Calculated properties

We ran transition-state theory on ωB97M-V//r2SCAN+rVV10 on the reaction O-H* + B2H6 → O-B2H5* + H2 (first ligand exchange) on α-cristobalite SiO2(101) with 4.9 single Si-OH groups per nm² (1.63 nm² cell) (remark: r2SCAN+rVV10 missed its lab check on barriers; a lower path may exist; other bonds change too) and found that its log10 of the rate in s⁻¹ per unoccupied site for gas-phase reactant at 1 Torr crossing the barrier at 100 °C is -8.1, its log10 of the rate in s⁻¹ per unoccupied site for gas-phase reactant at 1 Torr crossing the barrier at 200 °C is -6.0, its log10 of the rate in s⁻¹ per unoccupied site for gas-phase reactant at 1 Torr crossing the barrier at 300 °C is -4.6, its log10 of the rate in s⁻¹ per unoccupied site for gas-phase reactant at 1 Torr crossing the barrier at 400 °C is -3.6, its log10(k/s⁻¹) from the adsorbed state at 100 °C is -1.5 and its log10(k/s⁻¹) from the adsorbed state at 200 °C is 1.2.
We ran transition-state theory on RPBE//r2SCAN+rVV10 on the reaction Ge2H6(g) + H* → GeH3* + GeH4(g) (exchange with a surface group; the molecule's Ge atom gives one of its own H atoms to the leaving group, and takes the surface's) at a surface Ge atom next to Ge on hydrogen-passivated silicon (001) surface with 2×1 periodicity (2.36 nm² cell) (remark: not checked against measurements) and found that its log10 of the rate in s⁻¹ per unoccupied site for gas-phase reactant at 1 Torr crossing the barrier at 400 °C is -9.0, its log10 of the rate in s⁻¹ per unoccupied site for gas-phase reactant at 1 Torr crossing the barrier at 600 °C is -6.1, its log10 of the rate in s⁻¹ per unoccupied site for gas-phase reactant at 1 Torr crossing the barrier at 800 °C is -4.3 and its log10 of the rate in s⁻¹ per unoccupied site for gas-phase reactant at 1 Torr crossing the barrier at 1000 °C is -3.0.
We ran transition-state theory on HSE06-D3(BJ)//r2SCAN+rVV10 with a CCSD(T) cluster correction on the reaction O-H* + SiH2Cl2 → O-SiH2Cl* + HCl (first ligand exchange) on Si(100)-2×1 slab with one OH on every dimer atom on one side of the row and one H on every dimer atom on the other (1.18 nm² cell) (remark: r2SCAN+rVV10 missed its lab check on barriers) and found that its log10 of the gas-surface reaction rate per available site (s⁻¹) at a reactant partial pressure of 1 Torr and 100 °C is -0.9, its log10 of the gas-surface reaction rate per available site (s⁻¹) at a reactant partial pressure of 1 Torr and 200 °C is -0.7, its log10 of the gas-surface reaction rate per available site (s⁻¹) at a reactant partial pressure of 1 Torr and 300 °C is -0.5, its log10 of the gas-surface reaction rate per available site (s⁻¹) at a reactant partial pressure of 1 Torr and 400 °C is -0.4, its log10(k/s⁻¹) from the adsorbed state at 100 °C is 4.3 and its log10(k/s⁻¹) from the adsorbed state at 200 °C is 5.9.
We ran transition-state theory on HSE06-D3(BJ)//r2SCAN+rVV10 with a CCSD(T) cluster correction on the reaction PH3(g) + H* → PH2* + H2(g) (exchange with a surface group; the two bonds swap partners) at a surface Ge atom on H/Ge(111) (1.25 nm² cell) (remark: not checked against measurements) and found that its log10 of the rate in s⁻¹ per unoccupied site for gas-phase reactant at 1 Torr crossing the barrier at 300 °C is -15.8, its log10 of the rate in s⁻¹ per unoccupied site for gas-phase reactant at 1 Torr crossing the barrier at 400 °C is -12.9, its log10 of the rate in s⁻¹ per unoccupied site for gas-phase reactant at 1 Torr crossing the barrier at 500 °C is -10.8 and its log10(k/s⁻¹) from the adsorbed state at 300 °C is -8.3.
When the ligand transfer F* + SiCl2(CH3)2 → Cl* + SiFCl(CH3)2, which hands Cl to a top Zn atom (originally bonded to 5 F) on ZnF2(110) (1.65 nm² cell) is calculated with transition-state theory on rev-vdW-DF2//r2SCAN+rVV10 (remark: r2SCAN+rVV10 missed its lab check on barriers), the base-10 logarithm of the forward rate per unoccupied site in s⁻¹, from the gas at 1 Torr, 150 °C is 0.5, the base-10 logarithm of the forward rate per unoccupied site in s⁻¹, from the gas at 1 Torr, 250 °C is 0.4, the base-10 logarithm of the forward rate per unoccupied site in s⁻¹, from the gas at 1 Torr, 350 °C is 0.4, the log10(k/s⁻¹) from the adsorbed state at 150 °C is 2.3, the log10(k/s⁻¹) from the adsorbed state at 250 °C is 4.2 and the log10(k/s⁻¹) from the adsorbed state at 350 °C is 5.4.
We ran transition-state theory on r2SCAN+rVV10 on the etch step (*N)2(*NH)Si(NH2) + H2O(g) → (*N)2(*NH)Si(OH) + NH3(g) (H2O replacing NH2) on amorphous Si3N4 slab bearing 4.3 NH2 and 4.3 NH per square nanometer of surface (at the Si that starts bonded to N at 1.71, N at 1.71, N at 1.81 and N at 1.85 Å, whose 1.71 Å bond breaks, 1.16 nm² cell) (remark: this method missed its lab check on barriers; its edge-sharing tetrahedra may be unusually reactive; one patch of a glass that a learned potential made; one site of one small amorphous model; other bonds change too; the surface is metastable, as it has a lower form) and found that its log10 of the forward rate per vacant site (s⁻¹) from the gas at a reactant partial pressure of 1 Torr and 25 °C is -13.3, its log10 of the forward rate per vacant site (s⁻¹) from the gas at a reactant partial pressure of 1 Torr and 250 °C is -6.9, its log10 of the forward rate per vacant site (s⁻¹) from the gas at a reactant partial pressure of 1 Torr and 600 °C is -3.3, its log10(k/s⁻¹) for barrier crossing from the adsorbed state at 25 °C is -10.2, its log10(k/s⁻¹) for barrier crossing from the adsorbed state at 250 °C is -0.8 and its log10(k/s⁻¹) for barrier crossing from the adsorbed state at 600 °C is 4.2.